Simulation summary

[DFT-r2SCAN] HfNb2Zn [P4/mmm]: λ at the reflectance dip = 520 nm, reflectivity at the bottom of the spectral dip = 55 %
[DFT-r2SCAN] Ir₂Zn₂Ga [P4/mbm]: λ at the reflectance dip = 530 nm, reflectivity at the bottom of the spectral dip = 47 %
[DFT-r2SCAN] MgPt₂O₆ [P-31m]: λ at the reflectance dip = 600 nm, reflectivity at the bottom of the spectral dip = 14 %
[DFT-r2SCAN] Co₃Pt [I4/mmm]: λ at the reflectance dip = 500 nm, reflectivity at the bottom of the spectral dip = 58 %
[DFT-r2SCAN] V4Mo3Rh [Pmmm]: λ at the reflectance dip = 400 nm, reflectivity at the bottom of the spectral dip = 58 %
[DFT-r2SCAN] CaLaMgAg [P4mm]: λ at the reflectance dip = 450 nm, reflectivity at the bottom of the spectral dip = 51 %
[DFT-r2SCAN] Sr₂CaGa₂ [R-3m]: λ at the reflectance dip = 480 nm, reflectivity at the bottom of the spectral dip = 46 %
[DFT-r2SCAN] Hf3NbB4 [Amm2]: λ at the reflectance dip = 420 nm, reflectivity at the bottom of the spectral dip = 39 %
[DFT-r2SCAN] Y₃Pd₂Al₇ [R-3m]: λ at the reflectance dip = 750 nm, reflectivity at the bottom of the spectral dip = 46 %
[DFT-r2SCAN] CaPdAu₂Ga₄ [R-3m]: λ at the reflectance dip = 740 nm, reflectivity at the bottom of the spectral dip = 69 %
[DFT-r2SCAN] SrAuAl₆ [P4/mmm]: λ at the reflectance dip = 650 nm, reflectivity at the bottom of the spectral dip = 50 %
[DFT-r2SCAN] Y₃Pd₈Ag [R3m]: λ at the reflectance dip = 700 nm, reflectivity at the bottom of the spectral dip = 51 %
[DFT-r2SCAN] SrAg₄Sb₂ [R-3m]: λ at the reflectance dip = 400 nm, reflectivity at the bottom of the spectral dip = 43 %
[DFT-r2SCAN] NaHg₆Tl [P4/mmm]: λ at the reflectance dip = 650 nm, reflectivity at the bottom of the spectral dip = 46 %
[DFT-r2SCAN] BaCaCuSi₃ [Fmmm]: λ at the reflectance dip = 610 nm, reflectivity at the bottom of the spectral dip = 38 %
[DFT-r2SCAN] Cu₂SnS₃ [Cmc2₁]: λ at the reflectance dip = 480 nm, reflectivity at the bottom of the spectral dip = 24 %